Crystal  Space group  Theory  Result
monoclinic C12H10CoKN10  No. 15  r2SCAN+rVV10  shear elastic modulus 8.6 GPa; Young's modulus E 22.7 GPa; Poisson's ratio 0.32; density 1.64 g cm⁻³; hydrostatic bulk modulus 18.1 GPa; universal anisotropy index (5G_V/G_R + K_V/K_R − 6) 1.7
trigonal AgF6Te  No. 163  DFT (r2SCAN)  silver 4d density of states at the Fermi energy per eV per silver atom 0.28; tellurium 5s density of states at the Fermi energy per eV per tellurium atom 0.58; tellurium 5p density of states at the Fermi energy per eV per tellurium atom 0.011; fluorine 2p density of states at the Fermi energy per eV per fluorine atom 0.16